Calculated properties

1. KZn2BO3Br2 in R32: DFT-PBEsol volume 22.1 Å^3/atom
2. monoclinic In2S3 (indium(III) sulfide) in C2/c, #15: DFT-r2SCAN computed band gap 0.87 eV [experiment: In2S3 (β, I41/amd): band gap 2.0 eV]
3. monoclinic MgGa2S2Te2 in C2, #5: PET-OMAD-S+D3(BJ) (machine-learned potential) Hill-averaged shear modulus GH 20.09 GPa, modulus of elasticity (Hill average) 51.49 GPa, Voigt-Reuss-Hill Poisson ratio ν_VRH 0.281, polycrystalline longitudinal sound velocity 3.806 km s⁻¹, aggregate shear-wave velocity VS 2.099 km s⁻¹, Debye temperature from elastic wave velocities 237.8 K
4. CdSiPBi in I212121: WC computed band gap 0.00 eV
5. tetragonal Sr3PbSe4 in P4/mmm, #123, biaxially strained by -0.5% in the (001) plane: SevenNet-0+D3(BJ) (machine-learned potential) volume 29.5 Å^3/atom
6. CsSnFBr2 in P21/m, at 1.5 GPa: DFT-PBEsol volume 28.1 Å^3/atom
7. RhZnSn in F-43m: DFT-PBEsol C44 28.09 GPa, unscreened plasma energy averaged over polarisation directions 7.369 eV, product of resistivity and electron mean free path, averaged over directions 8.289 10⁻¹⁶ Ω m², Voigt-Reuss-Hill Poisson ratio ν_VRH 0.406, polycrystalline longitudinal sound velocity 4.260 km s⁻¹, aggregate shear-wave velocity VS 1.696 km s⁻¹
8. triclinic ordered Mo0.75W0.25O3 in P1, #1: DFT-PBEsol frequency of the highest optical mode at Γ in the computed cell 1029 cm-1, ΔH_mix relative to WO3 (P21/c) and MoO3 (P21/c) 2.814 meV/atom